Calculations on the reaction Ga (adatom) + Si (top layer) → Ga (top layer) + Si (adatom) (an adatom's exchange into the top layer) on clean strained-Si (001) surface (2×1, −3.0% in-plane strain) (2.22 nm² cell) with transition-state theory on RPBE//r2SCAN+rVV10 (remark: not checked against measurements; a bare dimer is flat rather than buckled in some state; a structure isn't fully relaxed) yield a log10 of the rate constant in s⁻¹ at 400 °C of 3.2, a log10 of the rate constant in s⁻¹ at 600 °C of 5.4, a log10 of the rate constant in s⁻¹ at 800 °C of 6.8 and a log10 of the rate constant in s⁻¹ at 1000 °C of 7.8.
Calculations on the reaction CCHCHCCCH2CC* → CCHCHCCCHCC* + H* on Ir(211) with harmonic transition-state theory on optB88-vdW//rev-vdW-DF2 (remark: the same calculation in rev-vdW-DF2 missed its lab check on barriers) yield a log10 of the forward rate constant in s⁻¹ at 200 °C of 2.7, a log10 of the forward rate constant in s⁻¹ at 300 °C of 4.5, a log10 of the forward rate constant in s⁻¹ at 400 °C of 5.9 and a log₁₀(k_−1/s⁻¹), reverse step, per site with θ = 1 for each reacting adsorbate, T = 300 °C of 4.7.